First-principles data

We ran PBEsol on InGa2Al2As5 (space group Cm) (remark: doubtful: the cell and its end members may not have kept one structure) and found that its energy of mixing ΔE_mix (reference states: In₃Al₂As₅ and Ga₃Al₂As₅, both in space group C2/m) is 5.804 meV per atom.

When MgFeF₄ (001) (space group C2/c) (film 7.1 angstroms in thickness) is calculated with r2SCAN, the CBM depth below vacuum is 3.87 eV.

When a neutral selenium vacancy (next to 4 Hg) in Hg₃Zn₃S₄Se₂ (space group Cm) (36-atom simulation cell, with respect to the elemental phases) is calculated with PBEsol, the formation enthalpy is 0.93 eV.

When Ag₂In₃Sn₂ (110) (space group C2/m) (film 8.4 angstroms in thickness) is calculated with LDA (remark: doubtful: it includes the strain energy of another functional's geometry), the surface energy is 0.49 J m⁻².

We ran sX-LDA on a (100) film of ordered Cs₀.₆Rb₀.₄I (slab thickness ca. 8 Å, Miller indices {211} in the underlying cubic lattice, Na substitution at the outermost Cs positions) and found that its valence band maximum below the vacuum level is 6.43 eV.

We ran HSE06 on TiGe₂ (space group P6₂22) and found that its density of states N(E) averaged over approximately E_F ± 0.2 eV is 0.361 states/eV per atom.

When NaSiGe₅ (space group Cmc2₁) is calculated with r2SCAN, the calculated band-gap energy is 0.00 eV.

When lonsdaleite (C) (space group P6₃/mmc) is calculated with LDA, the effective mass of electrons is 0.37 m0. Measurements on C (diamond, Fd-3m) find an electron mass of 0.386 m_e (single crystal, conductivity, time-resolved cyclotron resonance).

When PbCdSn₂Te₄ (010) (space group C2/m) (film 8.8 angstroms in thickness) is calculated with PBEsol, the CBM depth below vacuum is 4.17 eV.

When the (11-20) surface of InSnBi (space group P3m1) (6.8 Å film) is calculated with HSE06, the work function is 3.88 eV.

When BaSr2CaZr2Ti2O12 (space group R3m) is calculated with LAK, the calculated band-gap energy is 3.14 eV.

When Sr₂PdAl (112̄0) (space group R3m) (film 13.1 angstroms in thickness) is calculated with PBEsol, the density of states N(E) averaged over approximately E_F ± 0.2 eV is 0.896 states/eV per atom.

We ran r2SCAN on CuInAl4O8 (space group F-43m) and found that its a-axis length is 8.219 Å.

We ran optB88-vdW on the (311) surface of L12 Pt3Ag (space group Pm-3m) (4.8 Å film) and found that its calculated band-gap energy is 0.00 eV.

We ran PBEsol on Zr₆VNiO₂ (space group Amm2) and found that its density of states N(E) averaged over approximately E_F ± 0.4 eV is 0.831 states/eV per atom, its spin polarisation of the electronic states near the Fermi level is -3.33 %, its highest spin moment of any atom is 0.343 μ_B and its energy of mixing ΔE_mix (reference states: Zr₃NiO and Zr₃VO, both in space group Cmcm) is -1.514 meV per atom.

When Pt8CuAg3Ga4 (space group Immm) is calculated with PBEsol, the calculated band-gap energy is 0.00 eV.